DFT results

Formula	Symmetry	Case	Method	Remark	Conduction-band effective mass [m_0]	experiment
Zn4CdMgO6	P2/m, No. 10	-0.8% biaxial strain in the (001) plane	PBEsol	-	0.19	-
clinoenstatite (MgSiO3)	-	+2.25% shear strain between [010] and [001]	PBE	-	0.42	-
Sn2SSe	Pmn21	+3% biaxial strain in the (010) plane, other dimensions held	rev-vdW-DF2	-	0.22	-
sulvanite-type TaCu3Se4	-	+1.6% uniaxial strain along [111]	PBEsol	-	1.07	-
LaH2F	P6/mmm, No. 191	-	PBEsol	-	1.64	-
Al3Y2BN6	Cm, No. 8	at 6 GPa	PBE	-	1.30	-
Al3Ga2InP6	Pm, No. 6	+1.5% biaxial strain in the (010) plane, other dimensions held	GLLB-SC	doubtful	0.41	-
GaBNP	P-6m2, No. 187	-	mBJ	-	0.34	-
Ta2ScYO8	P2, No. 3	-1.5% uniaxial strain along [100]	LDA	doubtful	1.42	-
MgCd3Se2Te2	P3m1	-	AM05	-	0.10	-
ScLaMgO4	I4mm, No. 107	-	PBE	-	0.61	-
LaYO3	C2/m	-2% biaxial strain in the (001) plane	PBEsol	-	1.28	-
Zr2HfSiO8	Amm2, No. 38	-	r2SCAN	-	0.86	-
Ba2HfPbO6	I4/m	-	PBEsol	-	0.39	-
CuAu-I Ga0.5Al0.5As	-	-0.5% biaxial strain in the (001) plane	PBEsol+D3	-	0.06	-
MnSiN2	Pna21	-0.5% biaxial strain in the (010) plane	PBEsol	-	3.59	-
Ti2ZrBa3O9	P4/mmm, No. 123	-	PBEsol	-	0.64	-
Al2Ga3InN6	Cm, No. 8	+2% uniaxial strain along [010]	PBEsol	-	0.19	-
AlGa5N6	R3, No. 146	+1.6% uniaxial strain along [0001]	PBE	-	0.18	-
NbLuO4	P-4m2, No. 115	-	PBE	doubtful	0.61	-
CdHgZnTe3	Cm	-	r2SCAN	-	0.06	-
ordered LuIn0.5Ga0.5O3	P-6m2, No. 187	-	PBE	-	0.33	-
ordered Na0.75Li0.25I	P-43m, No. 215	-	PW91	-	0.35	-
α-quartz SiO2	-	-1% biaxial strain in the (0001) plane	LAK	-	0.48	SiO2 (amorphous): electron mass 0.5 m_e (film, tunnelling effective mass, thermally grown thin oxide, Fowler-Nordheim tunnelling)
rorisite (CaFCl)	P4/nmm, No. 129	+3.6% biaxial strain in the (100) plane	r2SCAN	-	0.71	-
ordered Sr0.5Ba0.5HfO3	P4/mmm, No. 123	-	vdW-DF-cx	-	0.46	-
ordered Sn0.25Ge0.25Si0.5O2	Pm, No. 6	-	PBE	-	0.30	-
NaHZnP2O7	P-1, No. 2	+1.5% uniaxial strain along [100]	PBE	-	0.49	-
TiSiC2	P-4m2	-	PBEsol	-	0.52	-
ordered ZnS0.5Te0.5	P3m1, No. 156	+1.12% shear strain between [1-100] and [11-20]	LDA	-	0.11	-
perovskite TiHgO3	R-3c, No. 167	-1% uniaxial strain along [1-100]	PBE	-	0.42	-
LiCs5S6	Amm2, No. 38	-	r2SCAN	-	0.91	-